Computed values

| Compound | Space group | Case | experiment | Theory | Remark | E_surf [J/m²] |
|---|---|---|---|---|---|---|
| AuBa2Cu | Amm2, #38 | (010) slab, 6.8 Å thick film | - | r2SCAN | - | 0.60 |
| Ti4CuGaN2 | P-6m2 | (11-20) surface, 5.9 Å film | - | LDA | doubtful: it includes the strain energy of another functional's geometry | 2.35 |
| Au4GaSc2Zn | R-3m, #166 | (11-20) slab, 11.5 Å thick film | - | PET-OMat-S (machine-learned potential) | - | 0.92 |
| O4Sr2Tc | I4/mmm, #139 | (001) slab, 6.4 Å thick film | - | PBEsol | - | 0.79 |
| zinc telluride (ZnTe) | F-43m, #216 | (110) slab, 12.8 Å thick film | surface energy 0.56 J/m² ((110) face, fracture energy, fracture experiments) | LAK | doubtful: it includes the strain energy of another functional's geometry | 0.32 |
| Ag7Au3 | C2/m, #12 | (110) slab, 7.8 Å thick film | - | HSE06 | doubtful: it includes the strain energy of another functional's geometry | 0.94 |
| MgTe3Zn2 | Cc, #9 | (010) slab, 19.8 Å thick film | - | r2SCAN | - | 0.35 |
| AuNi2Zn | I-4m2, #119 | (100) slab, 5.6 Å thick film | - | r2SCAN | doubtful: it includes the strain energy of another functional's geometry | 1.76 |
| FeNi2 | Cmcm, #63 | (001) slab, 7.0 Å thick film | - | PBEsol | - | 2.70 |
| Ba2BiCa2SSb | I4mm, #107 | (100) slab, 7.8 Å thick film | - | mBEEF | doubtful: it includes the strain energy of another functional's geometry | 0.67 |
| NiRu4 | Immm, #71 | (001) slab, 6.5 Å thick film | - | vdW-DF-cx | doubtful: it includes the strain energy of another functional's geometry | 3.37 |
| AgCsS3 | C2/c, #15 | (001) slab, 10.3 Å thick film | - | r2SCAN | - | 0.15 |
| dibarium silicide (Ba2Si) | Pnma, #62 | (010) slab, 13.2 Å thick film | - | PBEsol | - | 0.55 |
| AgBiMg | P4/nmm, #129 | (001) slab, 13.7 Å thick film | - | PET-OMat-S (machine-learned potential) | - | 0.20 |
| PtRh2V | Ama2, #40 | (100) slab, 8.6 Å thick film | - | PBEsol | - | 2.49 |
| Sc3Co2Zn | P4/mmm | (101) surface, 8.9 Å film | - | r2SCAN | doubtful: it includes the strain energy of another functional's geometry | 2.05 |
| YPt2Pd3 | R-3m | (0001) surface, 7.0 Å film | - | PBEsol | - | 1.63 |
| Al2Pt5Y | I4/mmm, #139 | (100) slab, 6.1 Å thick film | - | PBEsol | - | 1.92 |
| CFeGe2MnSc2 | Cm, #8 | (010) slab, 3.7 Å thick film | - | HSE06 | doubtful: it includes the strain energy of another functional's geometry | 1.62 |
| CaIn2Pd4 | I4/mcm, #140 | (101) slab, 11.6 Å thick film | - | r2SCAN | - | 1.18 |
| AsNb2Ti | I-4, #82 | (110) slab, 14.4 Å thick film | - | optB88-vdW | doubtful: it includes the strain energy of another functional's geometry | 1.71 |
| CoMoAs2 | P63/mmc | (10-10) surface, 14.8 Å film | - | OFR2 | doubtful: it includes the strain energy of another functional's geometry | 1.72 |
| MgLa2IrO6 | P21/c | (010) surface, 5.6 Å film | - | HSE06 | doubtful: it includes the strain energy of another functional's geometry | 1.38 |
| BaCu2Si | Pmmn, #59 | (100) slab, 8.3 Å thick film | - | r2SCAN+SOC | doubtful: it includes the strain energy of another functional's geometry | 0.87 |